Simulation summary

YSc2In2N5 (#160), neutral scandium-on-indium antisite defect (Sc_In) (site 1 of 2), periodic cell with 30 atoms / DFT-r2SCAN / mean outward shift of the defect site's first shell of neighbours: -0.037 Å / largest shift of a host atom: 0.058 Å